Formula & Case & Method & Remark & Result \\
\hline
gas-phase reaction Ni(acac)2 → Ni(acac)(CH3) + CH3C(O)CHCO & acac: acetylacetonate & ωB97M-V//PBE0-D3(BJ) & not checked against measurements; spin-contaminated; a ground state's spin is unsure & reaction enthalpy at 298 K 281.0 kJ/mol \\
gas-phase abstraction Ru(Me-amd)2(CO)2 + H → Ru(CH3NC(CH2)NCH3)(Me-amd)(CO)2 + H2 & Me-amd: N,N'-dimethylacetamidinate & PW6B95-D3(BJ)//ωB97X-D3(BJ) & the same calculation in ωB97M-V missed its lab check on transition metals' reaction enthalpies & reaction enthalpy at 298 K -39.3 kJ/mol \\
gas-phase reaction Sc(vinyl)3 → ScH(vinyl)2 + C2H2 & - & PBE0-D3(BJ) & not checked against measurements & reaction enthalpy at 298 K 212.2 kJ/mol; reaction entropy at 298 K and 1 bar 136 J/(mol K) \\
gas-phase reaction PEt3 + NH3 → PEt2(NH2) + C2H6 & - & r2SCAN-D4//PBE0-D3(BJ) & not checked against measurements & reaction enthalpy at 298 K -21.1 kJ/mol \\
gas-phase reaction Pb(NEt2)4 → PbH(NEt2)3 + EtN=CHMe & - & PBE0-D3(BJ) & not checked against measurements & reaction enthalpy at 298 K 59.7 kJ/mol; reaction entropy at 298 K and 1 bar 209 J/(mol K) \\
gas-phase reaction cyclo[C(CH2)CHCHCHCH] → cyclo[C(CH2)CHCCHCH] + H & - & CCSD(T)//PBE0-D3(BJ) & not checked against measurements & reaction enthalpy at 298 K 484.6 kJ/mol \\
gas-phase reaction Al(N(CH3)2)2I → Al(N(CH3)2)I + N(CH3)2 & - & PBE0-D3(BJ) & not checked against measurements & reaction enthalpy at 298 K 350.5 kJ/mol; reaction entropy at 298 K and 1 bar 194 J/(mol K) \\
gas-phase reaction Al(hfac)Cl2 → Al(CF3)Cl2 + CF3C(O)CHCO & hfac: hexafluoroacetylacetonate & rev-vdW-DF2//PBE0-D3(BJ) & not checked against measurements & reaction enthalpy at 298 K 326.6 kJ/mol \\
the gas-phase protolysis IrCp(CO)2 + N2H4 → Ir(NH2NH)(CO)2 + CpH & - & r2SCAN-D4//ωB97X-D3(BJ) & the same calculation in ωB97M-V missed its lab check on transition metals' reaction enthalpies & reaction enthalpy at 298 K 72.1 kJ/mol \\
gas-phase reaction Al(CH3CH(CH2)CH3)2(Me-amd) → Al(CH3NC(CH2)NCH3)(CH3CH(CH2)CH3) + CH3CH(CH3)CH3 & Me-amd: N,N'-dimethylacetamidinate & rev-vdW-DF2//PBE0-D3(BJ) & not checked against measurements & reaction enthalpy at 298 K 121.2 kJ/mol \\
the gas-phase reaction AlH3(NMe3) + H2O → AlH2(OH)(NMe3) + H2 & - & ωB97M-V//PBE0-D3(BJ) & not checked against measurements & reaction enthalpy at 298 K -120.1 kJ/mol; Gibbs energy of reaction at 298 K and 1 bar -116 kJ/mol; Gibbs energy of reaction at 500 K and 1 bar -114 kJ/mol; Gibbs energy of reaction at 700 K and 1 bar -112 kJ/mol \\
gas-phase reaction Si(CH3)3(N(CH3)2) + Si(OCH3)(OSiH3)3 → Si(CH3)3(OCH3) + Si(OSiH3)3(N(CH3)2) & second reactant: a molecular model of a methoxy group; surface modeled: silica & PW6B95-D3(BJ)//ωB97X-D3(BJ) & not checked against measurements & reaction enthalpy at 298 K -7.1 kJ/mol \\